When Sb migration by the vacancy mechanism in TaC (space group Fm-3m) (on Ta's site, paired with a vacancy of Ta) is calculated with optB86b-vdW on r²SCAN geometries (remark: not checked against measurements), the solute–vacancy binding energy (positive = attractive) is 0.10 eV.
When a Ga atom (neighbours O at 1.86, 1.87, 1.88 and 1.89 Å; nearest metal Ga at 2.98 Å; 3.97 Å from the defect) at an O vacancy with one H 3.0 Å away (charge 0; as H on metal; the missing O was bonded to 2 In, 1 Ga and 1 Zn; the metals nearest to the vacant site are In at 2.0 Å, In at 2.1 Å, In at 2.5 Å, Zn at 2.6 Å and Ga at 3.2 Å) in a-In–Ga–Zn–O with cation ratio In:Ga:Zn = 3:1:1 is calculated with HSE06 on r²SCAN geometries (remark: a learned potential made the glass; this form is never the stable one in HSE06), the s-channel spin population in the atom's projector augmented-wave sphere is 0.003 electrons, the p spin population ρ$_p$ inside the atom's PAW sphere is 0.004 electrons and the l = 2 spin population in the atom's PAW augmentation sphere is 0.001 electrons.
We ran HSE06 on r²SCAN geometries on a Ga atom (bonded to 5 O; 3.89 Å from the defect) at interstitial H (charge +1; as a hydroxyl; nearest metals Ga at 2.4 Å, Ga at 2.6 Å, In at 2.7 Å, Ga at 2.8 Å and Ga at 3.0 Å) in a-In–Ga–Zn–O with cation ratio In:Ga:Zn = 2:3:1 (remark: such values missed their lab check; a learned potential made the glass) and found that its ⁷¹Ga quadrupolar coupling constant C_Q is 11.7 MHz.
When the band of the O-H stretch of OH bonded to two Al (3 modes per cell) at the reacting site after the step O-H* + HfI4 → O-HfI3* + HI on hydroxylated α-Al$_2$O$_3$(0001) (15.3 bridging OH/nm²) (A$_{cell}$ = 1.4 nm²) is calculated with r²SCAN+rVV10 (remark: such values missed their lab check in r2SCAN+rVV10; the product may have lower forms), the harmonic vibrational frequency of the band's lowest mode is 3769 cm^-1 and the position of the band's highest-lying mode in the harmonic approximation is 3799 cm^-1.
We ran r²SCAN+rVV10 on N_ad on free-standing ML MoSi$_2$N$_4$ (remark: not checked against measurements) and found that its neutral defect formation energy referenced to N$_2$ gas is 4.68 eV.
We ran r²SCAN on Y,W-codoped polar orthorhombic ZrO$_2$ (Pca2₁) with 6.25% Y and 3.12% W on the cation sites (no applied stress, one SQS realization with cell contents Zr$_{29}$Y$_2$WO$_{64}$) (remark: not checked against measurements) and found that its Hill-averaged bulk modulus is 190 GPa and its modulus of rigidity (Hill average) is 101 GPa.
We ran r²SCAN on HSE06 geometries on a Cl$_{O}$-Ta$_{Zr}$ pair in baddeleyite (ZrO$_2$) (charge 0, spin 1, on the O site with 3 Zr at a mean 2.09 Å, about C1 symmetry, nucleus: Zr with 6 O at 2.03 to 2.26 Å and 1 Cl at 2.61 Å, 3.63 Å from the atom with the most spin) (remark: hardly checked against measurements for such a metal; the isotropic part lacks core polarization; in a test radical the isotropic part was over 25% off the all-electron value) and found that its Zr-91 spin-dipolar hyperfine constant A$_{dip}$ (A∥ = A$_{iso}$ + 2A_dip) is -0.45 MHz.
We ran ωB97M-V//r²SCAN+rVV10 on the reaction Al(OH)2* + F* + H2O(g) → Al(OH)3* + HF(g) at a top Al atom (originally bonded to 6 F) on α-AlF$_3$(01$\bar{1}$2), six-coordinated site (A = 1.92 nm² per surface cell) (remark: not checked against measurements; a state may be metastable) and found that its energy change on ligand uptake is 0.16 eV.
When a C atom (in C7H20NSi, which has no bond to the surface; bonded to 3 H and C; 2.3 Å above the adsorbate-free surface's top heavy atom) of reacted SiMe3(NEt2) (turned into C7H20NSi (with H from the slab, with no bond to the surface)) on surface-hydroxylated anatase TiO$_2$(001) (4.7 OH_t/nm²) (surface coverage 0.78 nm⁻²) is calculated with r²SCAN ΔSCF on r²SCAN+rVV10 geometries (remark: its lab check passed, but had no case like this; the real surface's full reconstruction is left out; other products may be lower), the BE(C 1s) relative to E$_{vac}$ of the surface prior to adsorption (single-line experimental calibration) is 290.76 eV.
When Sn$_{i}$ in RhSi (space group No. 62) is calculated with optB86b-vdW on r²SCAN geometries (remark: not checked against measurements; it pushes an atom of Si off its site), the solution energy of Sn relative to bulk Sn is 3.30 eV.
We ran r²SCAN on Pt substituting for Re at the I2 intrinsic stacking fault on (0001) in Re (space group No. 194) (remark: this method missed its lab check) and found that its Δγ per 1% of sites (dilute random solution estimate) is 22.1 mJ/m².
When interstitial Ga in CaF2 (space group Fm-3m) (in the lowest form on its migration path) is calculated with GGA-PBEsol (remark: depends on the cell's size; not checked against measurements), the lowest principal value of the elastic dipole tensor for q = +3, E$_F$ = E$_{VBM}$ (positive = expansive) is 12.8 eV, the P$_2$ (principal elastic dipole components ordered P$_1$ ≤ P$_2$ ≤ P$_3$, positive = expansive), q = +3, E$_F$ = E$_{VBM}$ is 18.8 eV and the largest principal value of the elastic dipole tensor in charge state +3 with the Fermi level at the VBM (positive for lattice expansion) is 21.3 eV.
When a Be$_{C}$-Mg$_{C}$ pair in diamond (C) (minimum-energy configuration at every charge state) is calculated with HSE, the change in defect formation energy at -1.5% volumetric strain under hydrostatic deformation, charge state -2, Fermi level at the VBM is 498 meV, the change in defect formation energy at +1.5% volumetric strain under hydrostatic deformation, charge state -2, Fermi level at the VBM is -496 meV, the E$_f$(ε) − E$_f$(0) for charge state q = -2 with E$_F$ at the VBM, biaxial strain ε = -2% in the (001) plane, most favorable orientation is 842 meV, the E$_f$(ε) − E$_f$(0) for charge state q = -2 with E$_F$ at the VBM, biaxial strain ε = +2% in the (001) plane, most favorable orientation is -1707 meV, the ΔE$_{form}$ (-1% strain, uniaxial stress ∥ [110], q = -2, E$_F$ at VBM, most stable orientation) is 97 meV and the ΔE$_{form}$ (+1% strain, uniaxial stress ∥ [110], q = -2, E$_F$ at VBM, most stable orientation) is -497 meV.
When the reaction Si2H6* + F* → SiH3SiH2* + HF* on Si-terminated tetragonal WSi2(112) precovered with 14.5 F per nm² (1.24 nm² cell) is calculated with optB88-vdW//rev-vdW-DF2 (remark: the same calculation in rev-vdW-DF2 missed its lab check on clean surfaces' barriers; the surface itself rearranges; the layer rearranges into a lower form than its reference; the layer has a lower arrangement that the search missed; the layer rearranges into a higher form than its reference, and a lower one may exist; may include a further rebuilding of the surface), the activation barrier with respect to the separately adsorbed reactants is 2.51 eV.
When an O atom (bonded to 3 In and 1 Zn; 2.68 Å from the defect) at an O vacancy (charge +2; the missing O was bonded to 4 In; nearest metals In at 2.1 Å, In at 2.3 Å, In at 2.5 Å, In at 2.6 Å and In at 3.3 Å) in a-InZnO (In:Zn = 2:1) is calculated with LAK on r²SCAN geometries (remark: such values missed their lab check; a learned potential made the glass), the C_Q (e²qQ/h) of ¹⁷O is 4.52 MHz.
When a bilayer of H-MoSTe (S-Mo-Te from the bottom) in AbA BcB stacking (site order: bottom to top, uppercase = anion) is calculated with LDA (remark: not checked against measurements; rough, as the gap is nearly or fully closed), the valence band maximum with respect to the top-surface vacuum level is -3.658 eV and the energy of the conduction band bottom with the top-side vacuum level set to zero is -3.544 eV.
When gaseous SiH3(hfac) (name: (hexafluoroacetylacetonato)silane) is calculated with G0W0@ωB97X-D3(BJ)//ωB97X-D3(BJ) (remark: not checked against measurements), the ionisation energy of occupied level 19, counted from the highest, degenerate levels grouped is 20.7 eV, the ionisation energy of occupied level 20, counted from the highest, degenerate levels grouped is 20.7 eV, the ionisation energy of occupied level 21, counted from the highest, degenerate levels grouped is 21.6 eV, the ionisation energy of occupied level 22, counted from the highest, degenerate levels grouped is 22.6 eV, the ionisation energy of occupied level 23, counted from the highest, degenerate levels grouped is 24.2 eV and the ionisation energy of occupied level 24, counted from the highest, degenerate levels grouped is 25.1 eV.
We ran r²SCAN + transition-state theory with a kT/h prefactor on a Si dangling bond (backed by three Si, a centre of the Pb family) near the interface of structural model 3 of the Si(001)/SiO$_2$ interface (0.9 Å into the Si from interface 1, total charge +1, reaction: Si-F → bare Si + F in a nearby bond) (remark: one path at one site in one model; more than one step, with one saddle converged; not checked against measurements) and found that its log₁₀ of the backward reaction rate constant, s⁻¹, at 125 °C is -5.7 and its log₁₀ of the backward reaction rate constant, s⁻¹, at 400 °C is 2.1.
We ran r²SCAN+rVV10 on rev-vdW-DF2 geometries on an ordered monolayer of the amine C6H7N (R-NH2 → RNH2*, R = phenyl) on bare Ta(110) (remark: not checked against measurements; a small difference, which magnifies errors; at one density or more, not every molecule is bonded to the surface; at one density or more, a ring has leant over, and binds through its carbons) and found that its differential reaction energy per molecule from 3.72 to 4.35 molecules/nm² (negative = favorable) is -1.4 eV and its differential reaction energy per molecule from 4.35 to 5.21 molecules/nm² (negative = favorable) is 4.4 eV.
We ran r²SCAN+rVV10//rev-vdW-DF2 on the bond-breaking step that turns adsorbed HfH(NH)Cl into adsorbed Hf(NH)Cl plus hydrogen adatom on Hf/N-terminated HfN(100) (remark: this method puts whole depositions too far uphill) and found that its Δ$_r$E for separately adsorbed species is 0.40 eV.
We ran rev-vdW-DF2 on the bond-breaking step that turns adsorbed Al(C$_2$H$_5$)F into adsorbed Al(C$_2$H$_5$) plus fluorine adatom on Al/Ru-terminated RuAl(110) (remark: this method puts whole depositions too far uphill) and found that its Δ$_r$E for separately adsorbed species is 0.55 eV.
When an Ag atom dissolved interstitially in amorphous Si$_4$O$_5$N$_2$ (net charge +1, mean of the cells) is calculated with PBEsol on r²SCAN geometries (remark: not checked against measurements; a learned potential made the glass), the E$_m$ (10 Å, from lowest-energy site) is 1.05 eV.
We ran r²SCAN with semicore states on an O atom (bonded to 4 In at 2.02 to 2.52 Å) in a-In–Ga–Zn–O with cation ratio In:Ga:Zn = 4:1:1 (pristine, quenched model 6) (remark: such values missed their lab check; a learned potential made the glass; the sign means little, as η is near 1) and found that its C_Q (e²qQ/h) of ¹⁷O is -2.85 MHz.
We ran HISS on the W_Hf substitutional defect near the interface of amorphous HfO$_2$ on 1L WSe$_2$ (2.7 Å from interface 1 in a-HfO$_2$, coordinated by 7 O) (remark: one site in one model; the same calculation in HSE06 missed its lab check) and found that its CTL (+2/+1) referenced to the VBM of single-layer WSe$_2$ is 0.40 eV and its CTL (+1/0) referenced to the VBM of single-layer WSe$_2$ is 1.30 eV.